PdPtSn4 in P4/mmm, tetragonal by r2SCAN → magnetization M 0.00 μB per atom
Au3PbSi in Amm2, orthorhombic by PBEsol → magnetization M 0.00 μB per atom
Li2Ir in P6/mmm by r2SCAN → magnetization M 0.00 μB per atom
LiHg3 in Fm-3m, cubic by r2SCAN → magnetization M 0.00 μB per atom
Ti3InC2 in R3m, rhombohedral by PBEsol → magnetization M 0.00 μB per atom
Y4PdGa12 in Im-3m by r2SCAN → magnetization M 0.00 μB per atom
BaB2Se6 in Cmce by r²SCAN+rVV10 → magnetization M 0.00 μB per atom
RbK3Nb3SbO12 in R-3m, rhombohedral by r2SCAN → magnetization M 0.00 μB per atom
BaCaZnP2 in Cmc21 by r2SCAN → magnetization M 0.00 μB per atom
Li5NCl2 in R-3m by r²SCAN+D4 → magnetization M 0.00 μB per atom
Ge3Te2I2 in R-3m, rhombohedral by r²SCAN+rVV10 → magnetization M 0.00 μB per atom
KGeBrCl2 in Pnma, orthorhombic by r2SCAN → magnetization M 0.00 μB per atom
NbP3 in Pnma, orthorhombic by PBEsol → magnetization M 0.00 μB per atom
LiPtCu in Cmmm, orthorhombic by PBE → magnetization M 0.00 μB per atom
La2NI2Br in Ibam by r2SCAN → magnetization M 0.00 μB per atom
KMg4InAs4 in I-4m2, tetragonal by r2SCAN → magnetization M 0.00 μB per atom
RbScAs2O7 in P21/c by r2SCAN → magnetization M 0.00 μB per atom
KYTe2 in R-3m, rhombohedral by HSE06 → magnetization M 0.00 μB per atom
NbNi2Ir in Pmmn by PBEsol → magnetization M 0.00 μB per atom
InMo3Se3 in P6_3/m, hexagonal by r²SCAN+rVV10 → magnetization M 0.00 μB per atom
ScH3 (scandium trihydride) in Pm-3n, cubic by r2SCAN → magnetization M 0.00 μB per atom
Nb2O5 (niobium(V) oxide) in P4_12_12, tetragonal by r2SCAN → magnetization M 0.00 μB per atom
Ba3Al2Si2 in Immm, orthorhombic by r2SCAN → magnetization M 0.00 μB per atom
Ba3(PO4)2 (barium orthophosphate) in R-3m, rhombohedral by r2SCAN → magnetization M 0.00 μB per atom
Rb2Pt3Se4 in Fmmm, orthorhombic by r²SCAN+rVV10 → magnetization M 0.00 μB per atom
PbO (lead(II) oxide) in Pmn2_1, orthorhombic by r²SCAN+rVV10 → magnetization M 0.00 μB per atom
LiTlSe in P4/nmm, tetragonal by HSE06 → magnetization M 0.00 μB per atom
BaBrCl (barium bromide chloride) in F-43m, cubic by r²SCAN+rVV10 → magnetization M 0.00 μB per atom
KZnP in P-6m2, hexagonal by r²SCAN+rVV10 → magnetization M 0.00 μB per atom
Tc13ZnSi21P in P-1, triclinic by r2SCAN → magnetization M 0.00 μB per atom
SrZnSi in P6_3/mmc, hexagonal by PBEsol → magnetization M 0.00 μB per atom
Ti7Fe16AlSi8 in Fm-3m, cubic by r2SCAN → magnetization M 0.00 μB per atom